Computed values

Zr5Te6 [P-3m1], Ru substituting for Zr (site 1 of 4), 1 in 15
functional: DFT-r2SCAN
ΔE_sub: 3.51 eV

HfZr2NbN4 [R-3m]
functional: PET-OMat-S (machine-learned potential)
bulk elastic modulus: 252 GPa

SnGe14C [P3m1], neutral Vac_C defect, 64-atom cell
functional: GFN1-xTB (tight binding)
DOS within ~0.4 eV of E_F: 0.146 states/eV per atom

Bi3Mg2Sr4P [Cm]
functional: DFT-PBEsol
ΔE_f: -0.85 eV/atom

skippenite (Bi2Se2Te) [R-3m], Re_Bi defect, 1 in 14
functional: r²SCAN+rVV10
total spin moment m_s of the cell: 2 Bohr magnetons

MgZn3SSe3 [P3m1], (11-20) surface, 6.0 Å film
functional: HSEsol
electron affinity (EA): 3.25 eV

strontium digermanide [Pnma], neutral Vac_Ge defect (site 2 of 3), 24-atom cell
functional: DFT-HSE06
calculated largest spacing between adjacent energy levels near the Fermi level: 0.320 eV
calculated energy of the lowest unoccupied state relative to the highest occupied state: 0.320 eV
total spin moment m_s of the cell: 2 Bohr magnetons
largest local magnetic moment (spin contribution): 0.168 Bohr magnetons

Co7Ir [Fm-3m], Ni_Co defect (next to 12 Co), 1 in 28
functional: DFT-r2SCAN
ΔE_sub: 0.07 eV

B1 rubidium bromide, O_Br defect, 1 in 16
functional: DFT-PBEsol
total spin moment m_s of the cell: 1 Bohr magnetons
largest local magnetic moment (spin contribution): 0.964 Bohr magnetons

RuCs4O4 [C2/m]
functional: r²SCAN+rVV10
average electron effective mass: 4.07 m_e

InCdRbIBr5 [P1]
functional: DFT-PBEsol
remark: doubtful: the cell and its end members may not have kept one structure
E_mix (ref. RbCdInBr6 and RbCdInI6, both P312): -2.385 meV per atom

scheelite lutetium phosphate, (001) slab, 13.7 Å film
functional: DFT (LDA)
calculated band gap: 4.94 eV
expt.: bulk LuPO4 (I41/amd): band gap 8.27 eV (approximate)

ordered CdS0.75Se0.25 [Cm]
functional: PET-OMat-S (machine-learned potential)
ΔE_f: -0.64 eV/atom

ordered Ga0.4Al0.6Sb [I-4m2], (100) slab, 8.7 Å film
functional: DFT-HSE06
ionization energy: 5.13 eV

AlB2P2As, (100) film, about 9 Å thick (on the ordered crystal's own axes), with Sb for the outermost As
functional: DFT (LDA)
DOS within ~0.2 eV of E_F: 0.151 states/eV per atom

Ni4PdTi [F-43m], In_Pd defect, 1 in 4
functional: MACE-MPA-0 (machine-learned potential)
ΔE_sub: -0.12 eV

ordered In0.6Ga0.4As0.2Sb0.8 [Cm], (010) slab, 8.9 Å film
functional: DFT-PBEsol
electron affinity (EA): 3.97 eV

Y6AsSb5 [C2/m], neutral Y_Sb defect (site 2 of 3), 36-atom cell, from the pure elements
functional: DFT-HSE06
remark: doubtful: it includes the strain energy of another functional's geometry
ΔE_f: 4.94 eV

15R-silicon carbide [R3m], O_C defect (site 2 of 5), 1 in 35
functional: DFT-PBEsol
ΔE_sub: -0.19 eV

Sn3InLa3 [P-1], neutral Vac_La defect (8-fold site), 28-atom cell, from the pure elements
functional: DFT (LDA)
remark: doubtful: it includes the strain energy of another functional's geometry
ΔE_f: 3.13 eV

Mo3S3I [R-3], Te_I defect, 1 in 4
functional: DFT-r2SCAN
ΔE_sub: 0.74 eV

Zn2Rh4HfSi [P4/mmm], Ge_Si defect, 1 in 4
functional: DFT-r2SCAN
a: 4.187 angstrom
cell parameter along the c axis: 6.387 angstrom
⟨d⟩ from the doped site to its 8 NNs: 2.580 angstrom
relative change in volume per atom: 0.565 %

AuNiBaP [P4/nmm]
functional: PET-OMat-S (machine-learned potential)
elastic modulus C44: 15.82 GPa
Poisson's ratio from the Hill-averaged bulk and shear moduli: 0.326
longitudinal sound speed in the polycrystalline material: 3.477 km s⁻¹
transverse sound velocity v_t of the polycrystalline aggregate: 1.767 km s⁻¹
Debye temperature (elastic): 209.8 K

Rh3Sr2Sb4 [Fmmm], (001) slab, 6.6 Å film
functional: HSEsol
work function Φ: 3.78 eV